DFT results

MS0 gives Mg4SSe3 (space group Pmn21) a calculated E_g^dir of 3.833 eV.
HSE12 predicts that BaTiV2O8 (space group P-3m1) has a calculated E_g^dir of 4.195 eV.
hybrid DFT (HSE06) gives Os2Sb2TeS (space group P-1) (-2.4% strain applied along the [010] axis) a calculated E_g^dir of 1.423 eV.
hybrid DFT (HSE06) predicts that Tl5Br4I (space group C2/m) (+1.5% biaxial strain in the (001) plane) has a calculated E_g^dir of 2.884 eV.